First-principles data

r²SCAN run on niggliite (PtSn), lutetium incorporated on the platinum sublattice (LuPt), 1 in every 16 substituted finished: unit cell dimension a = 4.161 Å, length of lattice vector c = 5.549 Å, doped-site bond distance d_avg, averaged over the 8 nearest neighbours = 2.911 Å, relative change in volume per atom = 2.487 %